First-principles data

ZnCr2ZrSe6 (space group Imma)
functional: r²SCAN+rVV10
ΔEf: -1.04 eV per atom